{"compound": "B2Cr", "space_group": "R-3m", "method": "PBEsol+DMFT", "maximum long-time d-shell magnetic moment in the paramagnetic phase [Bohr magnetons]": 0.179, "max. d-shell μ_inst [Bohr magnetons]": 1.860, "m*/m_band": 1.212}
{"compound": "Co3CuPt3", "space_group": "Cm", "method": "PBEsol+DMFT", "maximum long-time d-shell magnetic moment in the paramagnetic phase [Bohr magnetons]": 1.517, "max. d-shell μ_inst [Bohr magnetons]": 1.864, "m*/m_band": 3.662}
{"compound": "RuNi2Cu2", "space_group": "Imm2", "method": "PBEsol+DMFT", "maximum long-time d-shell magnetic moment in the paramagnetic phase [Bohr magnetons]": 0.305, "max. d-shell μ_inst [Bohr magnetons]": 1.559, "m*/m_band": 1.564}
{"compound": "MnFeZn4", "space_group": "Immm", "method": "PBEsol+DMFT", "maximum long-time d-shell magnetic moment in the paramagnetic phase [Bohr magnetons]": 3.076, "max. d-shell μ_inst [Bohr magnetons]": 3.284}
{"compound": "Cu2LuO4", "space_group": "I4_1/a", "system": "+2% uniaxial strain along [001], other dimensions held", "method": "PBEsol+DMFT", "maximum long-time d-shell magnetic moment in the paramagnetic phase [Bohr magnetons]": 0.327, "max. d-shell μ_inst [Bohr magnetons]": 0.864, "m*/m_band": 2.070}
{"compound": "Al3Ni3Si", "space_group": "R-3m", "method": "PBEsol+DMFT", "maximum long-time d-shell magnetic moment in the paramagnetic phase [Bohr magnetons]": 0.025, "max. d-shell μ_inst [Bohr magnetons]": 0.928, "m*/m_band": 1.097}
{"compound": "Ge3V5", "space_group": "P6_3/mcm", "system": "-3% biaxial strain in the (0001) plane", "method": "PBEsol+DMFT", "maximum long-time d-shell magnetic moment in the paramagnetic phase [Bohr magnetons]": 0.487, "max. d-shell μ_inst [Bohr magnetons]": 1.980, "m*/m_band": 1.461}
{"compound": "CuFeS2", "space_group": "P-4m2", "method": "PBEsol+DMFT", "maximum long-time d-shell magnetic moment in the paramagnetic phase [Bohr magnetons]": 1.529, "max. d-shell μ_inst [Bohr magnetons]": 2.294, "m*/m_band": 2.484}